Task: estimate the ωB97X-D3(BJ) result for the exchange reaction Mo(CH3)Cl3(g) + Al(CH3)3(g) → Mo(CH3)2Cl2(g) + Al(CH3)2Cl(g).
Answer: Mo–Cl interatomic distance for the bond that reacts in the first reactant 2.23 Å, Mayer's bond order for the reacting molybdenum-chlorine bond in the first-listed reactant 1.08, atomic charge of Mo in the first reactant from Hirshfeld population analysis 0.62 e, reacting Al-C bond distance in reactant 2 1.96 Å, Al-C Mayer BO (reacting bond, reactant 2) 1.05 and Hirshfeld charge of the aluminum atom in the second reactant 0.59 e

Task: estimate the ωB97X-D3(BJ) result for the reactant complex of the gas-phase protolysis Mo((CH3)3CN)2Cl2 + CH3OH → Mo((CH3)3CN)2(CH3O)Cl + HCl (2S+1 = 1).
Answer: distance between the Mo and Cl atoms whose bond is broken in the reaction 2.37 Å, MBO(Mo–Cl) for the bond broken during the reaction 0.85, distance between the H and O atoms whose bond is broken in the reaction 0.97 Å, MBO(H–O) for the bond broken during the reaction 0.92, Mo–O distance (bond formed in the reaction) 2.31 Å and Mo–O Mayer BO (bond made in the reaction) 0.33